Re₆IrPd intermetallic (space group P6̄m2), in the unit cell of Mn₆IrPd
functional: r2SCAN
electronic DOS in a window of about ±0.2 eV centered on the Fermi energy: 0.403 states/eV per atom

Sn5Si (space group P3m1)
functional: SevenNet-l3i5 (machine-learned potential)
volume per atom: 33.3 Å^3/atom

strontium copper aluminum oxide SrCu₂Al₂O₆ (space group I4/mcm)
functional: MACE-MPA-0 (machine-learned potential)
minimum optical phonon frequency ω_min at the Γ point (imaginary modes negative): -41.99 1/cm

SrCaSn2O6 (space group P4/mmm)
functional: r2SCAN
remark: doubtful
orientationally averaged effective hole mass (harmonic average): 1.037 m₀

MgCu₂ Laves phase, at 20 GPa
functional: PW91
electronic DOS in a window of about ±0.2 eV centered on the Fermi energy: 0.405 states/eV per atom

Fe₂Co₃Au₃ intermetallic (space group Pmmm)
functional: EAM (force field)
isotropic shear modulus μ (Hill approximation): 47.80 GPa
Young's modulus E in the Hill approximation: 130.7 GPa

h-BN (space group P63/mmc), +0.75% shear strain between [11-20] and [1-100]
functional: optB88-vdW
energy relative to the unstrained structure: 0.530 meV atom⁻¹
shearing stress (τ): 2.551 GPa

WReS₃Se (space group P3m1)
functional: PBE+D3(BJ)
net magnetization: 0.08 μ_B/atom

Co₂CuAg intermetallic (space group P3m1)
functional: EAM (force field)
elastic stiffness constant C44: 34.06 GPa
Poisson's ratio (Hill): 0.366
longitudinal sound speed in the polycrystalline material: 4.551 km s⁻¹
vt (polycrystal): 2.095 km s⁻¹
elastic Debye temperature θD: 298.6 K

Hf₃P₂S₃ (space group P6̄2m)
functional: MACE-MPA-0 (machine-learned potential)
heat of formation: -1.14 eV per atom

scheelite-type bismuth(III) arsenate
functional: PBE
lattice parameter a: 5.159 Å
c: 11.87 Å
D_calc: 7.316 g/cm^3
⟨dNN⟩: 1.852 Å
shortest Bi–X distance (X in the first shell): 2.438 Å
first-shell Bi bond distance (max.): 2.538 Å
measured: a = 5.09, c = 11.724 Å (tetragonal), density = 7.64 g/cm³ (tetrarooseveltite, scheelite type, from X-ray cell)

ZrSnHf₂Si₂O₁₂ (space group C2)
functional: LDA
remark: doubtful
orientationally averaged effective hole mass (harmonic average): 3.106 m₀